First-principles data

Ta4Mo3 (space group P6/mmm, #191) by HSE12s+SOC → density of states within about 0.4 eV of the Fermi level 0.662 states/eV per atom
Mo2Ga2C (space group P63/mmc, #194) by GAM → density of states within about 0.4 eV of the Fermi level 0.389 states/eV per atom, shear modulus (Hill average) 73.20 GPa, Young's modulus (Hill average) 188.8 GPa, elastic constant C11 252.8 GPa, elastic constant C12 42.11 GPa, elastic constant C13 113.1 GPa
rhombohedral barium bismuthate (space group R-3, #148), point defect Y_Bi (site 1 of 2), 1 in 6 by DFT-PBEsol → density of states within about 0.4 eV of the Fermi level 0.039 states/eV per atom
TiNi7 (space group P-6m2, #187) by BEEF-vdW → density of states within about 0.4 eV of the Fermi level 1.388 states/eV per atom, spin polarisation near the Fermi level -23.08 %, largest spin moment on one atom 0.331 μB
ZrIrP (space group P31m, #157), point defect Ru_Ir, 1 in 9 by DFT-r2SCAN → density of states within about 0.4 eV of the Fermi level 0.488 states/eV per atom
Pd2AuSi4 (space group R-3m, #166), point defect Al_Si (7-fold site), 1 in 28 by HISS → density of states within about 0.4 eV of the Fermi level 0.249 states/eV per atom
La3Pt4Zn4 (space group C2/m) by rev-vdW-DF2 → density of states within about 0.4 eV of the Fermi level 0.513 states/eV per atom
α-stannous oxide, point defect Pb_Sn, 1 in 16 by DFT-HSE06 → density of states within about 0.4 eV of the Fermi level 0.019 states/eV per atom